First-principles data

* thorium nickel germanide (ThNi₂Ge₂) [I4/mmm], substitutional antimony on the germanium site (Sb_Ge), +0.75% biaxial strain in the (001) plane (indexed on the ordered cell), 1 in 10: PBEsol electronic DOS in a window of about ±0.4 eV centered on the Fermi energy 0.573 states/eV per atom
* FeCoB2 [P21/m], (010) surface, 6.0 Å film: PBE E_vac − E_F 5.04 eV
* SnGeSSe [P2₁/m], 2D form, 2-layer stack: LDA (remark: doubtful: the k-points may have missed a band edge, or a crossing of bands) CBM depth below vacuum 4.14 eV
* WMoTe₂S₂, 2D form: HSE06 calculated E_g 0.00 eV
* ordered Ta₀.₅Nb₀.₅Ru₃ [C2/m], neutral tantalum vacancy (V_Ta), 32 atoms per supercell: PBE electronic DOS in a window of about ±0.4 eV centered on the Fermi energy 1.134 states/eV per atom
* cesium mercury fluoride (CsHgF₃) [P4/mmm], neutral cesium vacancy (V_Cs), biaxially strained by -1.2% in the (001) plane, cell of 30 atoms: PBEsol average nearest-neighbor outward relaxation at the defect site 0.150 Å, maximum change in position of a host atom 0.163 Å
* ordered Hf₀.₅Ti₀.₅O₂ [P2₁/m], (010) surface plane, 3.8 Å thick film: HSEsol calculated minimum direct band gap 5.781 eV
* Ge3C [P3m1], (11-20) surface, 9.1 Å film: PBE surface energy σ 0.27 J/m²